Computed values

Calculations on CeNi2P2 (I4/mmm) with r²SCAN yield a computed band gap E_g of 0.00 eV.